DFT results

Task: estimate the DFT (PBEsol) result for Al5NP3As in Imm2.
Answer: atomic volume 18.3 Å^3/atom

Task: estimate the PET-OMat-S (machine-learned potential) result for Cu1 Rh5 in P4/mmm (under 8 GPa pressure).
Answer: atomic volume 13.3 Å^3/atom

Q: What does PET-OMat-S (machine-learned potential) give for Ga2 Ti3 in R3̄m?
A: The atomic volume is 16.3 Å^3/atom.

Task: estimate the HSE06 hybrid DFT result for Hf1 Si6 W2 in C222.
Answer: atomic volume 14.1 Å^3/atom

Q: What does PET-OMat-S (machine-learned potential) give for Fe1 Ga1 Mn2 in F4̄3m?
A: The atomic volume is 11.9 Å^3/atom.

Task: estimate the WC result for Si1 Ti3 in I4/mmm.
Answer: atomic volume 15.3 Å^3/atom

Task: estimate the SevenNet-0 (machine-learned potential) result for 312 MAX phase Ti₃C₂Sn.
Answer: atomic volume 13.4 Å^3/atom

Task: estimate the DFT (PBEsol) result for MoCo in Pmma.
Answer: atomic volume 12.5 Å^3/atom